DFT results

SevenNet-0 (machine-learned potential) run on Sr2BiNbO6 [No. 25] finished: lowest optical-branch frequency at the BZ center (negative for an imaginary mode) = -84.66 cm^-1
PET-OMat-S (machine-learned potential) run on CoNiSi4 [No. 123] finished: lowest optical-branch frequency at the BZ center (negative for an imaginary mode) = 160.6 cm^-1
MACE-MPA-0 (machine-learned potential) run on Mg4CdPdAs4 [No. 6] finished: lowest optical-branch frequency at the BZ center (negative for an imaginary mode) = 36.65 cm^-1
MACE-MPA-0 (machine-learned potential) run on PbZnSSe [Pmm2] finished: lowest optical-branch frequency at the BZ center (negative for an imaginary mode) = 44.64 cm^-1